Computed values

According to r2SCAN+rVV10, aluminum-doped Hf0.5Zr0.5O2, antipolar orthorhombic phase (Pbca), 6.25% of cation sites doped, 1.56% of oxygen sites vacant as compensation (clamped to the polar phase's (111) plane at -1% biaxial strain, in its own lowest orientation, one quasi-random Hf15Zr15Al2O63 cell) has a volume per cation site of 32.56 Å³ and a mean in-plane stress (positive if tensile) of -3.7 GPa. At the r2SCAN+rVV10 level, Gd-doped wurtzite AlN with Gd on 8.33% of cation sites ((0001) film at -3% biaxial strain, one quasi-random Al44Gd4N48 cell, lowest unconstrained path found for polarization reversal in 48 formula units) (remark: 4f levels left out) shows a volume per cation site (at the transition state) of 21.48 Å³, a c/a ratio (at the transition state) of 1.709 and a calculated band gap (at the transition state) of 3.81 eV. According to r2SCAN+rVV10, cubic (zinc blende) Zn0.67Mg0.33O with 4.17 cation% substitutional Na and compensating O vacancies (2.08% of O sites) (stress-free, one quasi-random Zn30Mg16Na2O47 cell) has a volume per cation site of 23.77 Å³. According to r2SCAN+rVV10, Y,Ta-codoped polar orthorhombic Hf0.5Zr0.5O2 (Pca2₁) with 6.25% Y and 6.25% Ta on the cation sites ((001) film at 0% biaxial strain, one quasi-random Hf14Zr14Y2Ta2O64 cell) has a volume per cation site of 33.66 Å³, a mean polar displacement of the anions from their fluorite sites of 0.285 Å and a mean in-plane stress (positive if tensile) of 0.0 GPa.